First-principles data

r2SCAN (our DFT code, on a learned potential's structure) run on S-doped Ru (10-14) GB (model 2, substitution at the expanded site) finished: specific resistance = 0.6453 fΩ m²
LDA (CP2K, unrelaxed, minimal basis) run on Σ19(331) boundary in copper with the atom at its small-volume site removed (2-fold cell) finished: specific resistance = 0.3154 fΩ m²
LDA (CP2K, on a learned potential's structure) run on a Σ19(116) grain boundary in Mo, second form finished: specific resistance = 0.9112 fΩ m²
LDA (CP2K, unrelaxed, minimal basis) run on a (20-21) grain boundary in Ru with C in hole 1 finished: specific resistance = 0.3877 fΩ m²
LDA (CP2K, unrelaxed, basis: double-ζ polarised) run on a Σ3 twist (110) grain boundary in Mo with S for its roomy atom and S for its tight atom, in a 2-fold cell finished: specific resistance = 1.089 fΩ m²
LDA (SIESTA, unrelaxed, basis: double-ζ polarised) run on Ru(11-21) GB finished: specific resistance = 0.3852 fΩ m²
r2SCAN (CP2K, on a learned potential's structure) run on P-doped Ir Σ5(210) GB (interstitial site 1) finished: specific resistance = 0.6297 fΩ m²
LDA (SIESTA, on a learned potential's structure, basis: double-ζ polarised, mesh ang: 28, reach ang: 12, transmission mesh ang: 130) run on Σ5(310) Cu GB with S_Cu at the compressed site finished: specific resistance = 0.7689 fΩ m²
LDA (SIESTA, on a learned potential's structure, single-ζ) run on a (10-11) grain boundary in Ru with O in hole 1 finished: specific resistance = 0.7562 fΩ m²
LDA (SIESTA, unrelaxed, basis: double-ζ polarised, transmission mesh ang: 130) run on Σ17(410) grain boundary in Mo with O at interstitial site 1 finished: specific resistance = 0.7872 fΩ m²
LDA (SIESTA, on a learned potential's structure, single-ζ) run on Σ5(210) Cu GB co-doped with S (interstitial position 2) and O (compact substitutional position) in a cell 2 times the base size finished: specific resistance = 1.245 fΩ m²